Simulation summary

Na2BiF6 (P42/mnm, tetragonal) / DFT (r2SCAN) / ρ 4.40 g/cm3 / E_coh 3.66 eV/atom
LiBO2 (P21/c), no spin / DFT (r2SCAN) / ρ 2.24 g/cm3 / E_coh 5.91 eV/atom [expt.: LiBO2 (P21/c): density 2.18 g/cm³]
Pb2MoO5 (C2/m), no spin / DFT-PBE / ρ 6.57 g/cm3 / E_coh 5.15 eV/atom [expt.: Pb2MoO5 (C2/m): density 7.1 g/cm³ (single crystal)]
Li5La2Ni2N4 (I4/mmm, tetragonal) / DFT (r2SCAN) / ρ 4.14 g/cm3 / E_coh 4.15 eV/atom / N(E_F) 0.43 per eV per atom
Sc2MgGa2 (P4/mbm) / DFT-PBE / ρ 4.18 g/cm3 / energy above the convex hull of competing phases -17 meV/atom / E_coh 3.51 eV/atom / N(E_F) 0.75 per eV per atom
Cs2MnTeO6 (P-6m2, hexagonal) / r²SCAN+U / ρ 4.84 g/cm3 / energy above the convex hull of competing phases 39 meV/atom
Na4CoO3 (Cc, monoclinic) / DFT (r2SCAN) / ρ 2.87 g/cm3 / energy above the convex hull of competing phases 0 meV/atom / E_coh 3.58 eV/atom
SrCaAs (I4/mmm, tetragonal) / r²SCAN+rVV10 / ρ 3.79 g/cm3 / energy above the convex hull of competing phases 5 meV/atom / E_coh 3.57 eV/atom
Re4Pt5Pb (Cmmm, orthorhombic) / DFT-PBE / ρ 19.76 g/cm3 / energy above the convex hull of competing phases 112 meV/atom / E_coh 6.26 eV/atom / N(E_F) 0.56 per eV per atom
gallium triiodide (GaI3) (P21/c, monoclinic) / r²SCAN+D4 / ρ 4.48 g/cm3 / energy above the convex hull of competing phases -119 meV/atom [expt.: density 4.5 g/cm³ (monoclinic, 298 K)]
K4CuF5 (R-3m, rhombohedral) / r²SCAN+rVV10 / ρ 2.78 g/cm3 / energy above the convex hull of competing phases 81 meV/atom / E_coh 3.83 eV/atom
monoclinic potassium tetrafluoroargentate(II) / DFT (r2SCAN) / ρ 3.59 g/cm3 / energy above the convex hull of competing phases -10 meV/atom / E_coh 3.46 eV/atom
YNiTe (P4/nmm) / DFT-PBE / ρ 7.37 g/cm3 / energy above the convex hull of competing phases 249 meV/atom / E_coh 4.52 eV/atom / N(E_F) 0.58 per eV per atom
EuRe4B4 (P42/n) / DFT (r2SCAN) / ρ 13.38 g/cm3 / E_coh 6.68 eV/atom / N(E_F) 0.60 per eV per atom
Bi2Ge2Te5 (P3m1, trigonal) / r²SCAN+rVV10 / ρ 7.10 g/cm3 / E_coh 3.01 eV/atom [expt.: Bi2Ge2Te5 (trigonal, P-3m1): density 7.17 g/cm³ (293 K, from X-ray cell)]
FrTlY2Te4 (P2/m, monoclinic) / r²SCAN+rVV10 / ρ 6.21 g/cm3 / energy above the convex hull of competing phases 25 meV/atom
LiCaBi (P-62m, hexagonal) / DFT-PBE / ρ 5.29 g/cm3 / energy above the convex hull of competing phases 3 meV/atom / E_coh 2.83 eV/atom
Sn2SF2 (Imm2, orthorhombic) / rev-vdW-DF2 / ρ 5.05 g/cm3 / energy above the convex hull of competing phases 120 meV/atom
BaSrZr2O3N2 (P4/nmm, tetragonal) / DFT-PBEsol / ρ 5.70 g/cm3
Rh3Sn2Ge2 (I213, cubic) / DFT (r2SCAN) / ρ 9.42 g/cm3 / E_coh 4.49 eV/atom / N(E_F) 0.471 per eV per atom
barium hexachloroplatinate (BaPtCl6) (R-3, rhombohedral) / DFT (r2SCAN) / ρ 4.47 g/cm3 / energy above the convex hull of competing phases 36 meV/atom / E_coh 3.44 eV/atom
Sr2BeMnN4 (Cmc21, orthorhombic) / DFT (r2SCAN) / ρ 4.63 g/cm3 / energy above the convex hull of competing phases 57 meV/atom / E_coh 4.61 eV/atom
NaV3(BO3)2(CO3)2 (P-1, triclinic) / DFT (r2SCAN) / ρ 3.63 g/cm3 / E_coh 6.08 eV/atom
Ba3Ta6Si4O26 (P-62m, hexagonal) / DFT (r2SCAN) / ρ 6.15 g/cm3 / energy above the convex hull of competing phases -29 meV/atom / E_coh 6.98 eV/atom